SbPF6 in Pm, monoclinic; HSE06 hybrid DFT; calculated least direct gap 6.30 eV; calculated band gap with spin-orbit coupling 6.07 eV; calculated least direct gap with spin-orbit coupling 6.16 eV
K3Bi2PuS6 in C2/m, monoclinic; r²SCAN+rVV10; field gradient Vzz (Bi) -2.22 ×10²¹ V/m²; field gradient's asymmetry (Bi) 0.01; quadrupole coupling size (Bi) 22.7 MHz; highest NQR line (Bi) 3.78 MHz
K4AsH in C2/c, monoclinic; r²SCAN+rVV10; electron density of states mass 1.2 m_e; effective density of conduction states at 300 K 3.5e+19 per cm³; distance to the next conduction band 0.59 eV; hole mass 3.5 m_e; hole density of states mass 7.3 m_e; effective density of valence states at 300 K 5e+20 per cm³
Ba2BiAlS5 in Pnma; r²SCAN+rVV10; electron mass (along b) 0.52 m_e; electron mass (along c) 1.2 m_e; electron mass (along a) 1.9 m_e
Sr2CaTi3O9 in Pm, monoclinic; r2SCAN meta-GGA; distance to the next valence band 0.00 eV
Ti3InC2 in P63/mmc; r2SCAN meta-GGA; elastic constant (C11) 363 GPa; elastic constant (C12) 84.8 GPa; elastic constant (C13) 66.6 GPa; elastic constant (C33) 295 GPa; elastic constant (C44) 105 GPa
CaYAgGe in F-43m, cubic; r2SCAN meta-GGA; permittivity at 633 nm (ε1) 2.8; permittivity at 633 nm (ε2) 13
Te3Br in P-1, triclinic; r²SCAN+rVV10; mean Bader basin volume (Te) 35.1 Å³; mean Bader basin volume (Br) 37.8 Å³